DFT results

ZnGa4P4S (space group Imm2) was studied in HSE06, where its computed direct band gap equals 2.57 eV.
LiOsB (space group P4/nmm, #129) was studied in r2SCAN+rVV10, where its formation energy equals -0.11 eV per atom.
Within r2SCAN, Lu3FeN4 (space group Pmmm, #47) is found to have a formation energy of -1.55 eV per atom.
GeBiAt (space group R-3m, #166) was studied in rev-vdW-DF2, where its formation energy equals 0.00 eV per atom.
Within r2SCAN, of the electrons alone, at long wavelengths, Zn2GeSiSb4 (space group I-4, #82) is found to have an optical birefringence of 0.061 and an index of refraction of 4.000.
Within DD-RSH-CAM with spin-orbit coupling, K2Te3 (space group Pnma) is found to have a computed excess of the smallest direct bandgap over the fundamental bandgap at the DD-RSH-CAM level of 0.18 eV.
Within r2SCAN, averaged at 300 K, cubic Cs2CuSbCl6 is found to have a mean hole effective mass mh* of 0.551 m₀.
Within r2SCAN, BaAlSi (space group P213, #198) is found to have a cell volume per atom of 28.1 A^3/atom.
Within HSE06, Cu2ZnGeO4 (space group C222, #21) is found to have a formation energy of -1.18 eV per atom.
Within r2SCAN, Pb2GaNbO6 (space group Amm2, #38) is found to have a formation energy of -2.05 eV per atom.
BaAu (space group Fm-3m, #225) was studied in r2SCAN, where its D_calc equals 7.54 g/cc, its formation energy with respect to competing phases equals 31 meV atom⁻¹, its atomization energy per atom equals 3.49 eV per atom and its total density of states (TDOS) at EF equals 0.64 per eV per atom.
Within a learned potential, on a structure that the potential relaxed and DFT didn't, Li5Cu3Sb (space group P-3, #147) is found to have a volume after relaxation with a machine-learning interatomic potential instead of DFT of 15.18 A^3/atom, a formation energy from a machine-learning potential on its own relaxed structure without DFT relaxation of -0.233 eV per atom and a ΔE_MLIP vs. competing phases (MLIP-relaxed, not DFT-relaxed) of 99 meV atom⁻¹.
NaF3 (space group R-3m, #166) was studied in r2SCAN, where its formation energy equals -1.46 eV per atom.
In the lab, BaLa2S4 (Th3P4 type, I-43d) shows a density of 5.09 g/cm³ (X-ray density). Within r2SCAN+rVV10, BaLa2S4 (space group I-42d, #122) is found to have a D_calc of 5.09 g/cc, a formation energy with respect to competing phases of -12 meV atom⁻¹ and an atomization energy per atom of 5.81 eV per atom.
Within r2SCAN, CaGaSn (space group P63/mmc) is found to have a cell volume per atom of 25.6 A^3/atom.
Within PBEsol, ZrPdP (space group Pnma) is found to have a mean linear thermal expansion coefficient at 300 K (full QHA, PBEsol) of 10.8 10⁻⁶/K and a proportion of the expansion from γ > 0 modes offset by γ < 0 modes at 300 K in PBEsol of 0.0 %.
Within HSE06, LiInSi2As4 (space group Pc) is found to have a computed energy gap of 1.60 eV.
HgAs2O6 (space group P-31m, #162) was studied in r2SCAN, where its εs equals 12.8.
K2MgTe2 (space group Ibam, #72) was studied in r2SCAN+rVV10, where its formation energy equals -1.23 eV per atom.
Within r2SCAN, Sc2ZrNbN4 (space group P4/mmm) is found to have a cell volume per atom of 11.3 A^3/atom.
Within r2SCAN, KNa2B3O6 (space group C2) is found to have a formation energy of -2.42 eV per atom.
Within a calculation of effective masses (r2SCAN on HSE06+D3's structure, without spin-orbit coupling), Mg2P2Se6 (space group R-3, #148) (remark: or more) is found to have a highest hole effective mass in any crystal direction of 50 m₀.
Mg2AlTaO6 (space group R3) (temperature: 300) was studied in Boltzmann equation in PET-MAD, on a structure that the potential relaxed and DFT didn't, where its MLIP-BTE ⟨κ_lat⟩ at 300 K equals 8.46 W/(m·K), its highest principal lattice thermal conductivity at 300 K from the Peierls–Boltzmann equation with a machine-learned force field equals 8.81 W/(m·K), its smallest eigenvalue of κ_lat (ML potential, phonon BTE, T = 300 K) equals 7.77 W/(m·K), its κL anisotropy (max/min) at 300 K from the phonon BTE with an ML potential equals 1.13, its isotopically pure mean κL at 300 K (MLIP, BTE) equals 8.52 W/(m·K) and its MLIP-predicted mean relative line width of the phonon modes at 300 K from the Peierls-Boltzmann equation equals 1.4 %.
Ru3OsSi4 (space group Im-3m, #229) was studied in phonons alone in r2SCAN, at 300 K, where its electron mean free path λ at 300 K (r2SCAN) equals 43.2 nm.